We ran SevenNet-0 (machine-learned potential) on the (101) surface of Ce2BiO2 (space group I4/mmm) (3.8 Å film) and found that its γ_surf is 0.91 J m⁻².